At the r2SCAN meta-GGA level, Hf2CN (I41/amd) shows a charge-current spin polarization Pj (majority spin positive) of 0.00 %, a minimum directional plasma frequency of 5.20 eV, a largest principal plasma frequency of 6.69 eV, a resistivity–mean free path product of 12.2 10⁻¹⁶ Ω m², a ρ0λ along the optimal transport axis of 10.8 10⁻¹⁶ Ω m² and a resistivity times electron mean free path along the axis where the product is largest of 16.4 10⁻¹⁶ Ω m².
According to r2SCAN+rVV10, the yttrium bismuth selenide YBiSe2 (R-3m) has a charge-current spin polarization Pj (majority spin positive) of 0.00 %, a vF (rms) of 9.30 10⁵ m/s, a minimum directional plasma frequency of 0.52 eV, a resistivity–mean free path product of 35.3 10⁻¹⁶ Ω m², a ρ0λ along the optimal transport axis of 23.7 10⁻¹⁶ Ω m² and a ħω_p,a of 4.40 eV.
At the r2SCAN meta-GGA level, the platinum silicide PtSi2 (P4/mmm) shows a charge-current spin polarization Pj (majority spin positive) of 0.00 %, a minimum directional plasma frequency of 5.71 eV, a largest principal plasma frequency of 5.79 eV, a resistivity–mean free path product of 13.9 10⁻¹⁶ Ω m², a ρ0λ along the optimal transport axis of 13.1 10⁻¹⁶ Ω m² and a resistivity times electron mean free path along the axis where the product is largest of 14.3 10⁻¹⁶ Ω m².
According to r2SCAN meta-GGA, NiRuSi4 (P4/mmm) has a charge-current spin polarization Pj (majority spin positive) of 0.00 %, a minimum directional plasma frequency of 4.73 eV, a largest principal plasma frequency of 5.54 eV, a resistivity–mean free path product of 12.7 10⁻¹⁶ Ω m², a ρ0λ along the optimal transport axis of 11.2 10⁻¹⁶ Ω m² and a resistivity times electron mean free path along the axis where the product is largest of 17.8 10⁻¹⁶ Ω m².
According to r2SCAN+rVV10, LuTe (lutetium monotelluride) (P-6m2) has a charge-current spin polarization Pj (majority spin positive) of 3 %, a vF (rms) of 4.92 10⁵ m/s, a minimum directional plasma frequency of 2.83 eV, a resistivity–mean free path product of 30.6 10⁻¹⁶ Ω m², a ρ0λ along the optimal transport axis of 25.4 10⁻¹⁶ Ω m² and a resistivity times electron mean free path along the axis where the product is largest of 34.1 10⁻¹⁶ Ω m².
At the r2SCAN meta-GGA level, perovskite VSrO3 shows a charge-current spin polarization Pj (majority spin positive) of 100 %, a minimum directional plasma frequency of 3.27 eV, a largest principal plasma frequency of 3.27 eV, a resistivity–mean free path product of 19.0 10⁻¹⁶ Ω m², a ρ0λ along the optimal transport axis of 19.0 10⁻¹⁶ Ω m² and a resistivity times electron mean free path along the axis where the product is largest of 19.0 10⁻¹⁶ Ω m².
According to r2SCAN meta-GGA, intermetallic NdPdSn (P-62m) has a charge-current spin polarization Pj (majority spin positive) of 0.00 %, a minimum directional plasma frequency of 2.17 eV, a largest principal plasma frequency of 3.09 eV, a resistivity–mean free path product of 32.9 10⁻¹⁶ Ω m², a ρ0λ along the optimal transport axis of 21.3 10⁻¹⁶ Ω m² and a resistivity times electron mean free path along the axis where the product is largest of 45.4 10⁻¹⁶ Ω m².
At the r2SCAN meta-GGA level, CuS (cupric sulfide) (F-43m) shows a charge-current spin polarization Pj (majority spin positive) of 0.00 %, a minimum directional plasma frequency of 5.91 eV, a largest principal plasma frequency of 5.91 eV, a resistivity–mean free path product of 7.8 10⁻¹⁶ Ω m², a ρ0λ along the optimal transport axis of 7.8 10⁻¹⁶ Ω m² and a resistivity times electron mean free path along the axis where the product is largest of 7.8 10⁻¹⁶ Ω m².
At the r2SCAN+rVV10 level, ZnLiGe2N4 (I-4) shows a charge-current spin polarization Pj (majority spin positive) of -100 %, a vF (rms) of 1.89 10⁵ m/s, a minimum directional plasma frequency of 1.59 eV, a resistivity–mean free path product of 43.0 10⁻¹⁶ Ω m², a ρ0λ along the optimal transport axis of 41.8 10⁻¹⁶ Ω m² and a resistivity times electron mean free path along the axis where the product is largest of 43.6 10⁻¹⁶ Ω m².
According to r2SCAN meta-GGA, A15 Mo3Ge (Pm-3n) has a charge-current spin polarization Pj (majority spin positive) of 0.00 %, a minimum directional plasma frequency of 5.77 eV, a largest principal plasma frequency of 5.77 eV, a resistivity–mean free path product of 9.5 10⁻¹⁶ Ω m², a ρ0λ along the optimal transport axis of 9.5 10⁻¹⁶ Ω m² and a resistivity times electron mean free path along the axis where the product is largest of 9.5 10⁻¹⁶ Ω m².
At the r2SCAN meta-GGA level, intermetallic CsBa3Ca4 (P4/mmm) shows a charge-current spin polarization Pj (majority spin positive) of 11 %, a minimum directional plasma frequency of 1.20 eV, a largest principal plasma frequency of 1.78 eV, a resistivity–mean free path product of 57.9 10⁻¹⁶ Ω m², a ρ0λ along the optimal transport axis of 47.3 10⁻¹⁶ Ω m² and a resistivity times electron mean free path along the axis where the product is largest of 105.0 10⁻¹⁶ Ω m².
At the r2SCAN+rVV10 level, BiSb2As (R3m) shows a charge-current spin polarization Pj (majority spin positive) of 0.00 %, a vF (rms) of 5.91 10⁵ m/s, a minimum directional plasma frequency of 1.64 eV, a resistivity–mean free path product of 105.4 10⁻¹⁶ Ω m², a ρ0λ along the optimal transport axis of 103.9 10⁻¹⁶ Ω m² and a resistivity times electron mean free path along the axis where the product is largest of 106.1 10⁻¹⁶ Ω m².
According to r2SCAN meta-GGA, the sodium yttrium sulfide NaY2S3 (P63/mmc) has a charge-current spin polarization Pj (majority spin positive) of 3 %, a minimum directional plasma frequency of 0.88 eV, a largest principal plasma frequency of 3.10 eV, a resistivity–mean free path product of 33.9 10⁻¹⁶ Ω m², a ρ0λ along the optimal transport axis of 23.6 10⁻¹⁶ Ω m² and a resistivity times electron mean free path along the axis where the product is largest of 257.7 10⁻¹⁶ Ω m².
According to r2SCAN meta-GGA, the lead tantalum sulfide PbTaS3 (Pnma) has a charge-current spin polarization Pj (majority spin positive) of 0.00 %, a minimum directional plasma frequency of 0.64 eV, a largest principal plasma frequency of 3.56 eV, a resistivity–mean free path product of 37.6 10⁻¹⁶ Ω m², a ρ0λ along the optimal transport axis of 14.2 10⁻¹⁶ Ω m² and a resistivity times electron mean free path along the axis where the product is largest of 266.6 10⁻¹⁶ Ω m².
At the r2SCAN meta-GGA level, intermetallic Au3Hg (P63/mmc) shows a charge-current spin polarization Pj (majority spin positive) of 0.00 %, a minimum directional plasma frequency of 7.36 eV, a largest principal plasma frequency of 8.87 eV, a resistivity–mean free path product of 10.3 10⁻¹⁶ Ω m², a ρ0λ along the optimal transport axis of 8.7 10⁻¹⁶ Ω m² and a resistivity times electron mean free path along the axis where the product is largest of 11.4 10⁻¹⁶ Ω m².
According to r2SCAN meta-GGA, Sc5CN4 (I4/m) has a charge-current spin polarization Pj (majority spin positive) of 0.00 %, a minimum directional plasma frequency of 2.71 eV, a largest principal plasma frequency of 4.32 eV, a resistivity–mean free path product of 20.1 10⁻¹⁶ Ω m², a ρ0λ along the optimal transport axis of 11.6 10⁻¹⁶ Ω m² and a resistivity times electron mean free path along the axis where the product is largest of 31.9 10⁻¹⁶ Ω m².
According to r2SCAN meta-GGA, GaAl2C (P-3m1) has a charge-current spin polarization Pj (majority spin positive) of 0.00 %, a minimum directional plasma frequency of 0.77 eV, a largest principal plasma frequency of 7.64 eV, a resistivity–mean free path product of 16.8 10⁻¹⁶ Ω m², a ρ0λ along the optimal transport axis of 11.3 10⁻¹⁶ Ω m² and a vF (rms) of 13.33 10⁵ m/s.
At the r2SCAN+rVV10 level, Nb2Hf2Ba3KO12 (P-4m2) shows a charge-current spin polarization Pj (majority spin positive) of 0.00 %, a vF (rms) of 4.14 10⁵ m/s, a minimum directional plasma frequency of 2.50 eV, a resistivity–mean free path product of 32.2 10⁻¹⁶ Ω m², a ρ0λ along the optimal transport axis of 32.2 10⁻¹⁶ Ω m² and a resistivity times electron mean free path along the axis where the product is largest of 32.3 10⁻¹⁶ Ω m².
According to r2SCAN meta-GGA, Sc3SeS3 (Cm) has a charge-current spin polarization Pj (majority spin positive) of 0.00 %, a minimum directional plasma frequency of 0.89 eV, a largest principal plasma frequency of 2.82 eV, a resistivity–mean free path product of 36.5 10⁻¹⁶ Ω m², a ρ0λ along the optimal transport axis of 20.1 10⁻¹⁶ Ω m² and a resistivity times electron mean free path along the axis where the product is largest of 169.3 10⁻¹⁶ Ω m².
At the r2SCAN meta-GGA level, KNbO2F (P4/mmm) shows a charge-current spin polarization Pj (majority spin positive) of 0.00 %, a minimum directional plasma frequency of 0.13 eV, a largest principal plasma frequency of 4.46 eV, a resistivity–mean free path product of 25.9 10⁻¹⁶ Ω m², a ρ0λ along the optimal transport axis of 17.3 10⁻¹⁶ Ω m² and a vF (rms) of 6.83 10⁵ m/s.
At the r2SCAN meta-GGA level, the tin arsenide Sn3As2 (R-3m) shows a charge-current spin polarization Pj (majority spin positive) of 0.00 %, a minimum directional plasma frequency of 4.85 eV, a largest principal plasma frequency of 5.76 eV, a resistivity–mean free path product of 19.1 10⁻¹⁶ Ω m², a ρ0λ along the optimal transport axis of 15.7 10⁻¹⁶ Ω m² and a resistivity times electron mean free path along the axis where the product is largest of 21.4 10⁻¹⁶ Ω m².
At the r2SCAN meta-GGA level, OsGe2 (osmium digermanide) (C2/m) shows a charge-current spin polarization Pj (majority spin positive) of 0.00 %, a minimum directional plasma frequency of 0.47 eV, a largest principal plasma frequency of 1.06 eV, a resistivity–mean free path product of 185.3 10⁻¹⁶ Ω m², a ρ0λ along the optimal transport axis of 106.2 10⁻¹⁶ Ω m² and a resistivity times electron mean free path along the axis where the product is largest of 425.4 10⁻¹⁶ Ω m².
According to r2SCAN meta-GGA, Ta4CN3 (Pm-3m) has a charge-current spin polarization Pj (majority spin positive) of 0.00 %, a minimum directional plasma frequency of 9.66 eV, a largest principal plasma frequency of 9.66 eV, a resistivity–mean free path product of 5.4 10⁻¹⁶ Ω m², a ρ0λ along the optimal transport axis of 5.4 10⁻¹⁶ Ω m² and a resistivity times electron mean free path along the axis where the product is largest of 5.4 10⁻¹⁶ Ω m².
According to r2SCAN+rVV10, intermetallic Cu3Sn (Pm-3m) has a charge-current spin polarization Pj (majority spin positive) of 0.00 %, a vF (rms) of 11.80 10⁵ m/s, a minimum directional plasma frequency of 8.42 eV, a resistivity–mean free path product of 8.4 10⁻¹⁶ Ω m², a ρ0λ along the optimal transport axis of 8.4 10⁻¹⁶ Ω m² and a resistivity times electron mean free path along the axis where the product is largest of 8.4 10⁻¹⁶ Ω m².
At the r2SCAN meta-GGA level, the strontium zirconium niobium oxide Sr2ZrNbO6 (P21/c) shows a charge-current spin polarization Pj (majority spin positive) of 0.00 %, a minimum directional plasma frequency of 1.97 eV, a largest principal plasma frequency of 2.71 eV, a resistivity–mean free path product of 30.2 10⁻¹⁶ Ω m², a ρ0λ along the optimal transport axis of 24.9 10⁻¹⁶ Ω m² and a resistivity times electron mean free path along the axis where the product is largest of 43.3 10⁻¹⁶ Ω m².
According to r2SCAN meta-GGA, intermetallic Y2Au6Cd (Immm) has a charge-current spin polarization Pj (majority spin positive) of 0.00 %, a minimum directional plasma frequency of 3.80 eV, a largest principal plasma frequency of 5.26 eV, a resistivity–mean free path product of 16.6 10⁻¹⁶ Ω m², a ρ0λ along the optimal transport axis of 13.5 10⁻¹⁶ Ω m² and a resistivity times electron mean free path along the axis where the product is largest of 24.5 10⁻¹⁶ Ω m².
According to r2SCAN meta-GGA, intermetallic Pt2Ga2Al (P-3m1) has a charge-current spin polarization Pj (majority spin positive) of 0.00 %, a minimum directional plasma frequency of 4.72 eV, a largest principal plasma frequency of 5.98 eV, a resistivity–mean free path product of 16.6 10⁻¹⁶ Ω m², a ρ0λ along the optimal transport axis of 14.5 10⁻¹⁶ Ω m² and a resistivity times electron mean free path along the axis where the product is largest of 23.4 10⁻¹⁶ Ω m².
At the r2SCAN+rVV10 level, TlSbAsO6 (P312) shows a charge-current spin polarization Pj (majority spin positive) of 0.00 %, a vF (rms) of 3.85 10⁵ m/s, a minimum directional plasma frequency of 2.43 eV, a resistivity–mean free path product of 26.9 10⁻¹⁶ Ω m², a ρ0λ along the optimal transport axis of 19.7 10⁻¹⁶ Ω m² and a resistivity times electron mean free path along the axis where the product is largest of 33.0 10⁻¹⁶ Ω m².
According to r2SCAN meta-GGA, the sodium palladium hydride NaPd3H (Amm2) has a charge-current spin polarization Pj (majority spin positive) of 0.00 %, a minimum directional plasma frequency of 3.36 eV, a largest principal plasma frequency of 6.26 eV, a resistivity–mean free path product of 14.0 10⁻¹⁶ Ω m², a ρ0λ along the optimal transport axis of 7.8 10⁻¹⁶ Ω m² and a resistivity times electron mean free path along the axis where the product is largest of 25.1 10⁻¹⁶ Ω m².
According to r2SCAN meta-GGA, YB4 (P4/mbm) has a charge-current spin polarization Pj (majority spin positive) of 0.00 %, a minimum directional plasma frequency of 2.92 eV, a largest principal plasma frequency of 4.04 eV, a resistivity–mean free path product of 31.0 10⁻¹⁶ Ω m², a ρ0λ along the optimal transport axis of 21.3 10⁻¹⁶ Ω m² and a resistivity times electron mean free path along the axis where the product is largest of 40.1 10⁻¹⁶ Ω m².
According to r2SCAN meta-GGA, Zr8S13Cl (R3) has a charge-current spin polarization Pj (majority spin positive) of 0.00 %, a minimum directional plasma frequency of 1.59 eV, a largest principal plasma frequency of 1.91 eV, a resistivity–mean free path product of 45.6 10⁻¹⁶ Ω m², a ρ0λ along the optimal transport axis of 36.1 10⁻¹⁶ Ω m² and a resistivity times electron mean free path along the axis where the product is largest of 52.5 10⁻¹⁶ Ω m².
At the r2SCAN+rVV10 level, intermetallic Y2Mg2Ru (I4/mmm) shows a charge-current spin polarization Pj (majority spin positive) of 0.00 %, a vF (rms) of 6.20 10⁵ m/s, a minimum directional plasma frequency of 4.09 eV, a resistivity–mean free path product of 16.1 10⁻¹⁶ Ω m², a ρ0λ along the optimal transport axis of 11.5 10⁻¹⁶ Ω m² and a resistivity times electron mean free path along the axis where the product is largest of 20.0 10⁻¹⁶ Ω m².